* zinc telluride (ZnTe) (space group P6$_{4}$22): GW (G0W0@LDA) theoretical smallest direct gap 0.951 eV; vs experiment: ZnTe (cubic, F-43m): band gap 2.25 eV (300 K)
* HfTi2SiO8 (space group Pm), -1.5% uniaxial strain along [010]: PBEsol theoretical smallest direct gap 1.718 eV
* platinum mercury oxide (PtHgO$_{2}$) (space group P2$_{1}$/c), ε_[010] = -2%, uniaxial: PBE theoretical smallest direct gap 0.919 eV
* copper gallium tungsten oxide (CuGaW$_{2}$O$_{8}$) (space group P2): HSE03 theoretical smallest direct gap 1.279 eV
* barium hafnium zirconium oxide (Ba$_{2}$HfZrO$_{6}$) (space group P4/mmm): r2SCAN theoretical smallest direct gap 4.029 eV
* thorium titanium oxide (ThTi$_{2}$O$_{6}$) (space group C2/c), ε_[010] = +0.5%, uniaxial: HSE06 theoretical smallest direct gap 5.067 eV
* potassium iron telluride (KFeTe$_{2}$) (space group C2/c), (010) in-plane biaxial strain of +1.5%: HSE06 theoretical smallest direct gap 1.482 eV, highest spin magnetic moment among all atomic sites 3.590 Bohr magnetons
* Zn$_{4}$Li$_{4}$AsP$_{3}$ (space group P$\bar{4}$3m): HSE06@PBE theoretical smallest direct gap 1.696 eV